Calculated properties

SG4 run on AgLiPd₂Zr₂ (space group Amm2) (remark: doubtful: the cell and its end members may not have kept one structure) finished: energy of mixing from ZrPdAg and ZrPdLi in the I4mm structure = -17.57 meV/atom